First-principles data

formula, space group, functional, formation energy [eV/atom]
CoSnF7, P-1, HSE06+D3, -2.36